Formula	Space group	Theory	ρλ figure of merit along the worst transport axis [×10⁻¹⁶ Ω m²]
Pd4Cu3Si	I4/mmm	r²SCAN	16.3
Ni5SiP	P4/mmm	r²SCAN	12.4
Ir2AgB2	I4/mmm	r²SCAN	117
Ca2IrAl	R3m	r2SCAN+rVV10	19.1
Ag3Au4In	I4/mmm	r²SCAN	15.6
SmAuGe	P63mc	r²SCAN	128
Sc2Ru5GaB2	P4/mbm	r²SCAN	23.3
CaScGe2	Amm2	r²SCAN	66.5